DFT results

Mg$_2$Sc (P6$_3$/mmc, no. 194), point defect Al$_{\mathrm{Mg}}$, 6.25% Al substitution by DFT (LDA) → density of states within about 0.4 eV of the Fermi energy 0.979 states/eV per atom
Mn2FeSSe2 (P3m1), neutral Mn-on-S antisite, 24-atom cell by WC → density of states within about 0.4 eV of the Fermi energy 0.739 states/eV per atom, degree of spin polarisation around E$_F$ -18.77 %, total magnetization of the cell 43.41 Bohr magnetons, maximum atom-resolved spin moment 4.112 Bohr magnetons
ordered In$_{0.5}$Ga$_{0.5}$P$_{0.5}$Sb$_{0.5}$ (R3m, no. 160), point defect Cd$_{\mathrm{Ga}}$, 25% Cd substitution by PBEsol+D3(BJ) → density of states within about 0.4 eV of the Fermi energy 0.165 states/eV per atom
Sb2Te3 (Immm), neutral Sb vacancy (site 2 of 2), 30-atom cell by DFT (LDA) → density of states within about 0.4 eV of the Fermi energy 0.548 states/eV per atom